Simulation summary

Q: What does PBEsol ΔSCF on r2SCAN+rVV10 geometries give for a surface O atom (bonded to 2 H and Al; 0.1 Å below the adsorbate-free surface's top heavy atom) beside intact adsorbed MoF6 on amorphous Al2O3 with 7.2 OH groups/nm² (coverage 0.90 per nm²) (remark: its lab check passed, but had no case like this; one small patch, and a learned potential made the glass; the surface is metastable, as it has a lower form; includes a rearrangement of the slab; at best metastable, as a reacted form is lower; a bond of the surface opens)?
A: The binding energy E_b of the oxygen 1s level with respect to the vacuum level of the surface without adsorbates (calibrated to one measured line) is 540.46 eV and the O 1s CLS relative to the substrate component is 4.42 eV.

Task: estimate the DFT-r2SCAN result for substitutional N at the O site in a-InGaZnO with In:Ga:Zn = 2:2:1 (at an O site originally bonded to Ga at 1.89 Å, In at 2.08 Å, In at 2.09 Å) (remark: a learned potential made the glass; not checked against measurements, and a related check on crystals missed; a single hole may be bound too weakly; one site in one model).
Answer: effective Hubbard correlation energy U of the defect -0.87 eV